lutetium osmium silicide (LuOs2Si2) [I4/mmm] / DFT-PBE / ρ: 12.29 g/cc / formation energy with respect to competing phases: -72 meV/atom / cohesion energy: 6.68 eV/atom / Fermi-level density of states: 0.57 per eV per atom
B2O3 (boron trioxide) [I213] / DFT-r2SCAN / formation energy: -2.50 eV/atom [experiment: B2O3 (hexagonal, P3121): formation enthalpy -1273.5 kJ/mol, or -2.6398 eV/atom (298 K)]
lithium strontium carbide (Li2SrC) [R-3m] / a learned potential, on a structure that the potential relaxed and DFT didn't / V_MLIP (MLIP-relaxed geometry, not DFT-relaxed): 15.44 Å³ per atom / E_f (MLIP energy and geometry, not DFT-relaxed): 0.435 eV/atom / MLP-predicted formation energy with respect to competing phases for a structure relaxed by the MLP only, without DFT: 515 meV/atom
hafnium palladium antimonide (Hf2PdSb3) [P-4m2] / DFT-r2SCAN / bulk elastic modulus: 110 GPa